O_i point defect near the interface of a-HfO2 on a-InGa3Zn2O8, 0.2 Å into the amorphous InGa3Zn2O8 layer from interface #1, charge-0 geometry bonded to 1 Hf + 1 O + 1 Zn, charge--2 geometry bonded to 1 Hf + 1 In + 1 Zn
functional: DFT-HSE06
remark: one site in one model; a metastable level; includes a wider rearrangement of the stack; the defect moves or rebonds away from this site; not converged with the cell's size; its depth differs with its charge; this method missed its lab check; includes rebonding
vertical level above valence band of amorphous InGa3Zn2O8 (charge -1 to -2): 3.85 eV
relaxation energy after the vertical transition (charge -1 to -2): 2.10 eV
mass-weighted displacement ΔQ between the charge states (-1/-2): 22.1 amu^½ Å

N_i point defect near the interface of a-Al2O3 on a-InGa3Zn2O8, 0.7 Å into the amorphous InGa3Zn2O8 from interface 2, bonded to 1 In + 2 O at charge +3, bonded to 1 Ga + 1 O + 2 Zn at charge -1
functional: DFT-HSE06
remark: one site in one model; one charge is only metastable; the glass itself may hold the carrier; this method missed its lab check; includes rebonding
vertical level above valence band of amorphous InGa3Zn2O8 (charge -1 to 0): 1.37 eV
relaxation energy after the vertical transition (charge -1 to 0): 1.82 eV
mass-weighted displacement ΔQ between the charge states (0/-1): 10.0 amu^½ Å